{"compound": "monoclinic Li2Pb2Se3", "space_group": "C2/m", "method": "optB88-vdW", "Debye temperature ΘD from the average sound velocity [K]": 178.8}